{"compound": "Sn4Ge4SeTe7", "space_group": "P1", "system": "neutral Se-on-Ge antisite defect (Se_Ge) (site 1 of 4), relative to the pure elements, supercell of 32 atoms", "method": "DFT (LDA)", "remark": "doubtful: it includes the strain energy of another functional's geometry", "E_f [eV]": 1.1}
{"compound": "YGe2NbO8", "space_group": "I-4m2", "system": "Ga-for-Ge substitution (Ga_Ge) (site 1 of 2), 1 of 8 replaced", "method": "DFT-HSE06", "calculated ε(lowest unoccupied) − ε(highest occupied) [eV]": 0.000}
{"compound": "PtCoO2", "space_group": "R-3m", "system": "In-for-Co substitution (In_Co), 1 of 7 replaced", "method": "DFT-r2SCAN", "unit cell dimension a [Å]": 2.869, "c-axis lattice parameter [Å]": 17.94, "mean dopant-site bond length (CN = 6) [Å]": 2.089, "relative variation of the volume per atom [%]": 4.259}
{"compound": "Ti3Si", "space_group": "Pm-3n", "system": "neutral Si vacancy (V_Si), 32-atom cell, Si-rich growth conditions", "method": "DFT-HSE06", "remark": "doubtful: it includes the strain energy of another functional's geometry", "E_f [eV]": 4.4}